{"formula": "undercoordinated Si atom with two Si neighbours and one O neighbour near the interface of an Al-doped HfO2/SiO2 stack on Si(001)", "case": "0.4 Å into the Si from interface 4, the lower (001) face of Si against SiO2, total charge 0, reaction: Si• + H2 → Si-H + H", "xc": "RPBE + transition-state theory with a kT/h prefactor", "remark": "one path at one site in one model; the released atom ends up bonded, not free; an end point may not be fully relaxed; more than one step, with one saddle converged; the same calculation in HSE06 missed its lab check", "log10 of the reverse-reaction rate per second with zero-point vibrational energy correction, 125 °C": 3.6, "log10 of the reverse-reaction rate per second with zero-point vibrational energy correction, 400 °C": 7.7}
{"formula": "bare Co(0001) surface", "case": "O atom (bonded to H and C, and to Co of the surface) of intact adsorbed BuOH, surface coverage 1.19 nm⁻²", "xc": "RPBE ΔSCF on r2SCAN+rVV10 geometries", "remark": "its lab check passed, but had no case like this", "O 1s binding energy (referenced to the Fermi level, calibrated to one measured line) [eV]": 533.04}